Computed values

Al(CH3)2Cl2 adsorbate on NiAl(100), Al-terminated was studied in rev-vdW-DF2 (remark: some starts fell apart, so it may be short-lived), where its shortest adsorbate-to-substrate Cl–Al bond distance equals 2.37 angstrom, its Al–C bond distance in the adsorbate equals 1.95 angstrom and its Al–Cl bond distance in the adsorbate equals 2.32 angstrom. Cl adatom on Al/Co-terminated CoAl(110) with 13.2 Al per nm² preadsorbed (periodic surface cell of 0.91 square nanometres) was studied in rev-vdW-DF2 (remark: the surface itself rearranges), where its shortest adsorbate-to-substrate Cl–Al bond distance equals 2.38 angstrom. one more Cl atom on RhAl(110) with Al/Rh termination and 6.9 Cl per nm² already adsorbed (periodic surface cell of 1.01 square nanometres) was studied in rev-vdW-DF2, where its shortest adsorbate-to-substrate Cl–Al bond distance equals 2.33 angstrom and its shortest adsorbate-to-substrate Cl–Rh bond distance equals 2.54 angstrom.